Calculated properties

Calculations on an ordered monolayer of the phosphonic acid C2H7O3P (R-PO(OH)2 → RPO3H* + ½ H2, R = ethyl) on bare Cu(100) surface (coverage 3.94 molecules nm⁻², 1 per surface cell) with optB88-vdW on rev-vdW-DF2 geometries (remark: not checked against measurements; noisy by about 0.05 eV) yield a work function of the bare surface of 4.82 eV.